DFT results

Q: What does DFT-r2SCAN give for Sr3MoO6 (Cmc21)?
A: The magnetic moment is 0.0 μ_B/atom.